Simulation summary

bare amorphous InGaZnO4, intact adsorbed octafluorocyclobutane, coverage 0.86 per nm²; r2SCAN on r2SCAN+rVV10 geometries (remark: one small patch, and a learned potential made the glass); E_vac(with adsorbate) − E_vac(without adsorbate): -0.20 eV
Si dangling bond (backed by two C and one N) with an added S near the nitrided SiO2/4H-SiC(11-20) interface, 0.7 Å on the 4H-SiC side of interface 2; HISS (remark: one site in one model; the site was built around H, so may be tight; a lower structure may be missing; not checked against measurements); energy required to remove the S atom to a free neutral atom at fixed defect charge +1: 1.08 eV; energy required to remove the S atom to a free neutral atom at fixed defect charge 0: 2.86 eV; energy required to remove the S atom to a free neutral atom at fixed defect charge -1: 4.27 eV; S binding energy E_b (vs. free atom, positive = bound, E_F at the 4H-SiC VBM): 1.20 eV; S removal energy referenced to the free atom at E_F = (E_c + E_v)/2 of 4H-SiC (positive if bound): 2.88 eV; E_b vs. free S atom (E_F = E_c of 4H-SiC, > 0 if bound): 4.27 eV
bilayer of a-Al2O3 on top of a-In3GaZn2O8, Al atom (bonded to 4 O at 1.74 to 1.80 Å; 4.0 Å from the defect's centre; 4.9 Å into the amorphous Al2O3 from the interface) at an O vacancy with added H (charge +3; 4.7 Å into the amorphous Al2O3 from the interface) in a stack; HSE06 ΔSCF (remark: atoms' shifts narrowly missed their lab check; one small model of the interface; includes a wider rearrangement of the stack; atoms move off their sites; the passivant doesn't stay bonded at the defect; the frozen core made Al's shifts 12% off in test molecules); Al 2p core-level shift (CLS) referenced to the same atom in the defect-free cell: 1.29 eV
a-In-Ga-O (cation ratio In:Ga = 1:1), O atom (bonded to 1 In and 2 Ga; 2.83 Å from the defect) at an O vacancy (charge +2; the missing O was bonded to 1 In and 2 Ga; nearest metals In at 2.4 Å, Ga at 2.9 Å, In at 3.3 Å, Ga at 3.4 Å and Ga at 3.5 Å); r2SCAN meta-GGA (remark: such values missed their lab check; a learned potential made the glass; includes a lasting rearrangement of the glass); NQCC C_Q for ¹⁷O: 6.25 MHz; quadrupole asymmetry parameter η: 0.32